First-principles data

SnHfSiGeO8 (I-4) by r2SCAN → energy relative to the composition-weighted average of HfSnGe2O8 and HfSnSi2O8 in their I-4 forms 10.49 meV per atom